Computed values

rSCAN run on Ni2AuSn (space group No. 63) (remark: doubtful: it includes the strain energy of another functional's geometry) finished: E_form = -0.1 eV per atom
DFT-r2SCAN run on SrAlGaSe4 (space group No. 40) finished: E_form = -1.4 eV per atom
DFT-r2SCAN run on CaFe2Al3 (space group No. 123), sheared by +1.12% between the [110] and [001] axes finished: DOS within ~0.2 eV of EF = 0.507 states/eV per atom, spin polarization near the Fermi level = -31.59 %, largest on-site spin moment = 2.416 μ_B, E(ε) − E(0) = 0.313 meV/atom, shear stress = 0.610 GPa
DFT-PBEsol run on V3Mn (space group Cmmm) finished: cell volume per atom = 12 Å3/atom
DFT-r2SCAN run on InAlS3 (space group No. 9) finished: E_form = -1.0 eV per atom
DFT-HSE06 run on Ga5As4Sb (space group No. 160), at 1.5 gigapascals finished: cell volume per atom = 24 Å3/atom
evGW@r2SCAN run on Al3PAs2 (space group No. 119) finished: calculated electronic band gap = 2.4 eV
DFT-PBEsol run on HgBe4Se4Te (space group No. 44) finished: harmonic mean of the directional hole effective masses = 0.351 m_e, GH = 37.83 GPa, Hill-averaged Young's modulus = 95.85 GPa, Hill-averaged Poisson ratio = 0.267, vL (polycrystal) = 4.584 km/s
DFT-r2SCAN run on CoAl2 (space group No. 225) finished: a = 5.614 Å, D_calc = 4.239 g/cm^3, mean nearest-neighbour distance = 2.431 Å, average nearest-neighbor distance around Co (CN = 8) = 2.431 Å
PET-OMat-S (machine-learned potential) run on LaYV2O8 (space group No. 119) finished: κl,avg (300 K) = 4.690 W/(m K), κL perpendicular to c at 300 K = 3.932 W/(m K), κL along the c axis at 300 K = 6.205 W/(m K), average κL at 300 K (isotopically pure) = 4.696 W/(m K)
DFT (LDA) run on VTaP2 (space group No. 26) finished: E_form = -0.9 eV per atom
PET-OMat-S (machine-learned potential) run on WTi5 (space group C2/m) finished: GH = 35.58 GPa, Hill-averaged Young's modulus = 96.86 GPa, Hill-averaged Poisson ratio = 0.361, vL (polycrystal) = 4.861 km/s, polycrystalline shear wave velocity = 2.267 km/s, Debye characteristic temperature from elastic data = 296.1 K